DFT results

r2SCAN meta-GGA gives Ba2Pd6SnGe in C2/m a shortest Pd–Ge bond length of 2.48 angstrom, a shortest Pd–Sn bond length of 2.65 angstrom and a shortest Ba–Pd bond length of 3.23 angstrom.